{"compound": "Pt4Br7F9", "space_group": "P2, #3", "method": "rev-vdW-DF2", "D_calc [g/cm3]": 6.89, "energy relative to competing phases [meV atom⁻¹]": 42}
{"compound": "Pt8Be", "space_group": "I4/mmm", "system": "(211) surface", "method": "r2SCAN", "surface energy σ [J/m2]": 1.90}
{"compound": "Ba2Mg4Ge3", "space_group": "P-62m", "method": "r2SCAN", "magnetic moment per atom [μB/atom]": 0.00}
{"compound": "CdSb2O6", "space_group": "P-31m, #162", "system": "(0001) face", "method": "HSE06, as a correction to r2SCAN+rVV10", "ionization energy I from DFT-HSE06 [eV]": 8.37, "depth of the HSE06 conduction band edge below the vacuum level at the most stable surface [eV]": 4.80}
{"compound": "Ti5C3N", "space_group": "R3m, #160", "method": "r2SCAN", "cell volume per atom [Å³ per atom]": 11.0}
{"compound": "NaAl7Cr7Sb8TeO48", "space_group": "Cmm2, #35", "method": "r2SCAN+U", "remark": "the magnetic order is undecided", "largest local moment [μB]": 1.79, "μ0M [T]": 0.22, "lowest energy among non-FM spin configurations, referenced to FM [meV per magnetic atom]": 0.0}
{"compound": "CaThN2", "space_group": "I41/amd", "method": "r2SCAN", "magnetic moment per atom [μB/atom]": 0.00}
{"compound": "CsNaSc2Ir10Ge4", "space_group": "P4/mmm", "method": "r2SCAN", "cell volume per atom [Å³ per atom]": 18.5}
{"compound": "KI", "space_group": "Pm-3m, #221", "method": "r2SCAN+rVV10", "magnetic moment per atom [μB/atom]": 0.00}
{"compound": "K2Sb4O11", "space_group": "C2/m, #12", "method": "r2SCAN, harmonic", "r2SCAN frequency of the lowest optical mode at Γ (negative values denote imaginary frequencies) [1/cm]": 21, "highest q = 0 phonon frequency from the analytic part of the r2SCAN dynamical matrix [1/cm]": 848, "ω_min at cell-doubling q-points (r2SCAN, negative if imaginary) [1/cm]": 19, "r2SCAN most negative phonon frequency (0 if no imaginary modes) [1/cm]": 0, "max. phonon freq. (r2SCAN) [1/cm]": 856, "avg. phonon freq. (DFT, r2SCAN) [1/cm]": 365}
{"compound": "ZnBe4O5", "space_group": "Imm2, #44", "method": "r2SCAN", "cell volume per atom [Å³ per atom]": 7.7}
{"compound": "YMgAgAs2", "space_group": "P3m1", "method": "r2SCAN+rVV10", "magnetic moment per atom [μB/atom]": 0.00}
{"compound": "NiFeTh3N5", "space_group": "C2/m, #12", "method": "r2SCAN+rVV10", "bulk modulus K [GPa]": 204}
{"compound": "Ti2ZnN", "space_group": "Cmcm, #63", "system": "(0 1 0) face", "method": "r2SCAN", "surface energy σ [J/m2]": 1.76}
{"compound": "Ta6CN2", "space_group": "P-31m, #162", "system": "(0001) face", "method": "PBEsol", "surface energy σ [J/m2]": 3.14}
{"compound": "Na9Ir8O24", "space_group": "R-3", "method": "r2SCAN", "remark": "the magnetic order is undecided", "magnetic moment per atom [μB/atom]": 0.00}